| Compound | Space group | Case | Functional | Remark | Result |
|---|---|---|---|---|---|
| a-In–Ga–Zn–O with cation ratio In:Ga:Zn = 4:2:3 | - | O atom (neighbours In at 2.06 Å (which has 5 O), In at 2.15 Å (6 O), In at 2.25 Å (5 O)), melt-quench model no. 6, without defects, 1 eV smearing, energy calibration from the experimental ZnO peak position | r2SCAN with a full core hole | not checked against measurements; a learned potential made the glass | cross section at the 1st of 5 maxima in the O K-edge NEXAFS spectrum 1.04 Mb; O K-edge XANES peak height (absolute cross section, 2nd of 5 peaks) 0.68 Mb; photoabsorption cross-section σ at the 3rd of 5 O K-edge peaks 0.42 Mb; O K-edge XAS peak cross-section (peak 4 of 5) 0.41 Mb; O K-edge XAS peak cross-section (peak 5 of 5) 0.43 Mb |
| reaction Ni(Me-amd)2(g) + Si2H6(g) → NiSi2(s) + 2 CH3NC(CH3)NCH2(g) + 4 H2(g) | - | Me-amd: N,N'-dimethylacetamidinate | r2SCAN+rVV10//rev-vdW-DF2 | this method missed its lab check, putting depositions too far uphill | ΔE_elec of reaction 0.59 eV; free energy change of the reaction at 200 °C, 1 bar of each gas -2.13 eV; free energy change of the reaction at 300 °C, 1 bar of each gas -2.60 eV; free energy change of the reaction at 400 °C, 1 bar of each gas -3.08 eV |
| Cl at the Σ3 (112)[1-10] symmetric tilt grain boundary in bcc W | - | one solute atom per 0.74 nm² | RPBE | only its sign in r2SCAN was checked against measurements | Δ(2γ_int) per solute atom in the Rice-Wang model, solute in the as-cleaved position (negative = embrittling) -5.65 eV |
| free-standing (011) slab of polar orthorhombic (Pca21) ZrO2 with 8 cation layers | - | bulk P along [001], 3 surface oxygen per face per 38 Å² cell replaced, each by 2 fluorine atoms | PBEsol on r2SCAN+rVV10 geometries | not checked against measurements | vacuum level difference between the polar faces (positive minus negative) -0.32 eV |
| α-cristobalite SiO2(101) slab bearing 4.9 single silanols (≡Si-OH) per square nanometer of surface | - | band of the rock of CH3 bonded to N (mixed with the antisymmetric N-C stretch of CH3 bonded to N; bend of OH bonded to Si; the 2nd highest in wavenumber of 3 such; 10 modes per cell) at the reacting site after the step O-SiMe3* + Sn(NMe2)4 → O-Sn(NMe2)3* + SiMe3(NMe2) (earlier: SiMe3(NMe2) binds at O-H and loses NMe2 as HNMe2), cell area 1.6 nm² | PBEsol | not checked against measurements; the product may have lower forms; rough, from few k-points | infrared intensity per cell, sum of the two in-plane polarizations 97 km/mol |
| individual W atom on the (0001) surface of Os | - | - | transition-state theory on PBEsol with r2SCAN+rVV10's prefactor | the same calculation in r2SCAN+rVV10 missed its lab check on barriers | k_hop per path along the easiest direction (T = 25 °C) 3.5 s⁻¹; k_hop per path along the easiest direction (T = 100 °C) 850 s⁻¹; k_hop per path along the easiest direction (T = 250 °C) 440000 s⁻¹; k_hop per path along the easiest direction (T = 400 °C) 1.4e+07 s⁻¹ |
| gas-phase abstraction Mo(PhEt)2 + CH3 → Mo(cyclo[C(CH2CH2)CHCHCHCHCH])(PhEt) + CH4 | - | PhEt: ethylbenzene | ωB97M-V//ωB97X-D3(BJ) | - | Eckart-barrier tunneling enhancement factor at the highest saddle point at 100 °C 13; Eckart-barrier tunneling enhancement factor at the highest saddle point at 200 °C 4.2; Eckart-barrier tunneling enhancement factor at the highest saddle point at 300 °C 2.6; Eckart-barrier tunneling enhancement factor at the highest saddle point at 400 °C 2 |
| polar orthorhombic (Pca21) Hf0.5Zr0.5O2 with La on 12.5% of the cation sites and compensating vacancies on 3.12% of the O sites | - | clamped to the polar phase's (111) plane at 0% biaxial strain, in its own lowest orientation, one quasi-random Hf14Zr14La4O62 cell | r2SCAN | not checked against measurements | min(apc, bpc, cpc) 5.140 Å; second-longest pseudocubic lattice parameter 5.182 Å; longest pseudocubic axis 5.295 Å |
| reactant complex (RC) of the protolysis MoCl4F(g) + HF(g) → MoCl3F2(g) + HCl(g) | - | spin multiplicity 2 | ωB97X-D3(BJ) | - | d(H–Cl) for the bond formed by the reaction 2.44 Å; Mayer bond index of the H-Cl bond that the reaction creates 0.05 |
| monoclinic HfO2 | - | Cu interstitial (Cu_i), q = +1, without phonon-carrier scattering, orientational average | PBEsol (partly with r2SCAN force constants) + T-matrix and Boltzmann transport | the same calculation in r2SCAN missed its lab check on dopants that give free carriers; the defect's scattering is probably a little low; the host's anharmonic force constants fit less well than usual | critical defect concentration for a 10% drop in κL at room temperature 6.8e+19 per cm³ |
| holmium-doped tetragonal Hf0.5Zr0.5O2 (space group P42/nmc) with Ho on 12.5% of its cation sites and compensating vacancies on 3.12% of its O sites | - | fully relaxed, single Hf14Zr14Ho4O62 SQS | PBEsol | not checked against measurements; 4f levels left out | calculated band gap (counting any defect levels) 4.00 eV |
| one Cs atom on free-standing monolayer 1H-WS2 with two neighbouring S vacancies in the upper face | - | where it lands from above, in a periodic sheet of 79 atoms | r2SCAN+rVV10 | - | E_HOMO − E_vac (atom side) -4.07 eV; LUMO energy referenced to vacuum at the atom-bearing face -3.70 eV |
| interstitial hydrogen in amorphous gallium zinc oxide (Ga:Zn = 5:1) | - | S4 (174-atom structural model) | DD-PBE0 + transition-state theory with r2SCAN prefactors | a learned potential made the glass; the activation energy is too high, to judge by measurements | log D0 (base 10, D0 in cm²/s) from the Arrhenius relation D = D0 exp(-Ea/kT), q = +1, 100 to 400 °C -1.0 |
| H2O2* → 2 OH* on Cl-precovered Rh(111) (6.0 Cl/nm²) | - | surface cell area 1.01 nm² | r2SCAN+rVV10//rev-vdW-DF2 | not checked against measurements; an adsorbed state may be short-lived; the slab's lower magnetic state isn't used | reaction energy for separately adsorbed reactants and products -2.27 eV |
| clean Co(0001) | - | Cl atom (in Cl2Ti; bonded to Ti, and to Co of the surface; one of 2 alike) of the adsorbed product of the step TiCl3* → TiCl2* + Cl* (earlier: TiCl4 dissociates at its bond to Cl), adsorbate coverage of 1.19 per nm² | RPBE ΔSCF on r2SCAN+rVV10 geometries | not checked against measurements; the product may have lower forms | BE(Cl 2p3/2) + Φ(adsorbate-free surface) − BE(Cl 2p3/2, Cl bonded to Ti in TiCl4 gas) -2.61 eV |
| a-In–Ga–Zn–O with cation ratio In:Ga:Zn = 3:1:1 | - | In atom (bonded to 6 O; 3.75 Å from the defect) at an O vacancy holding one H (charge +1; as H on metal; the missing O was bonded to 2 In and 2 Zn; nearest metals Zn at 1.9 Å, Zn at 1.9 Å, In at 2.1 Å, In at 2.5 Å and Zn at 3.7 Å) | r2SCAN | not checked against measurements; a learned potential made the glass; without the cell's charged background, about 0.2 eV higher per unit of positive charge; with the core hole its sign may differ | In 1s XPS binding energy shift (initial-state approximation) referenced to the mean of all In sites in the defect-free film -0.03 eV; initial-state ΔBE(In 1s) vs. the same atom without the defect -0.03 eV |
| wurtzite GaN with Li on 12.5% of the cation sites and Hf on 25% of the cation sites | - | stress-free, one quasi-random Ga30Hf12Li6N48 cell | HSE06 on r2SCAN+rVV10 geometries | this method missed its lab check | calculated band gap (counting any defect levels) 2.77 eV |
| chlorine-passivated (2×1) reconstruction of the germanium (001) surface, outside the reaction site | - | reaction CH3* + H* → CH4(g) (recombinative desorption) at the two atoms of one dimer (Ge-CH3 and Sn-H), 2.56 nm² surface cell | HSE06-D3(BJ)//r2SCAN+rVV10 | not checked against measurements; the surface rearranged as it relaxed | reaction energy ΔEr to the isolated products 0.70 eV; ΔE(ads. products), pre-desorption reaction energy 0.40 eV; ΔE_des of the gaseous product 0.31 eV |
| elementary step Ir(hfac)(CO)2* → Ir(hfac)(CO)* + CO* on Si-precovered Ir(111) (7.4 Si/nm²) | - | 1.61 nm² cell, hfac: hexafluoroacetylacetonate | harmonic transition-state theory on rev-vdW-DF2 | this method missed its lab check on clean surfaces' barriers; the barrier may be too high, as the path starts above the reactants' lowest state; may be too fast, as any rise to the separated fragments isn't counted | log10 of the reactive sticking coefficient at 300 °C 0.0 |
| Hf0.75Zr0.25O2 in the tetragonal P42/nmc phase with 6.25% silicon substitution on the cation sublattice | - | fully relaxed, single Hf23Zr7Si2O64 SQS | LDA | not checked against measurements; the tetragonal cell is distorted, and is tetragonal only on average; the cell is held, and may deform if free | orientationally averaged ε∞ 5.15 |
| Si | - | Sb-vacancy complex (V_Si–Sb_Si), lowest-energy structure taken separately for each charge | r2SCAN | the spin is unsure | min eig(Pij), elastic dipole tensor, q = +1, EF − E_VBM = 0 (positive for expansion) -10.1 eV; elastic dipole P_mid (intermediate eigenvalue, positive for outward expansion of the crystal), charge +1, EF = VBM -4.2 eV; most positive principal value of the elastic dipole tensor for charge state +1, Fermi level pinned at the VBM (positive for an expansive defect) 6.7 eV |
| diffusion of the Si self-interstitial along the coincidence interface of Si-terminated NiSi2(111) with N-terminated TiN(111) | - | domain-matched at 7:12 surface unit cells, 10.9° twist, TiN carrying strains of -2.8% and -2.8% | PBEsol | the same calculation in r2SCAN missed its lab check; an idealized interface; the defect's lowest form includes an antisite, and might come apart | E_seg relative to the same defect in bulk NiSi2 (negative = bound) -4.06 eV |
| Al1 Ir1 | Pm-3m, no. 221 | Br at a vacancy trap on the Al sublattice | PBEsol on rescaled r2SCAN geometries | not checked against measurements; the real crystal is probably full of vacancies, unlike this ideal one; the small cell strains the interstitial, raising its energy | base-10 logarithm of the number of vacancies per host atom needed to bind half of the bromine atoms at 100 °C -76.9; base-10 logarithm of the number of vacancies per host atom needed to bind half of the bromine atoms at 400 °C -42.5; base-10 logarithm of the number of vacancies per host atom needed to bind half of the bromine atoms at 800 °C -26.5 |
| ordered In0.25Al0.75As | P-43m, no. 215 | Ta interstitial (Ta_i), ordered alloy, chemical potentials referenced to the elemental phases | rev-vdW-DF2 with HSE06 band edges | a lower state may be missing; not checked against measurements | formation energy with the Fermi level at midgap 3.98 eV; thermodynamically stable charge state at EF = E_VBM + Eg/2 1 e |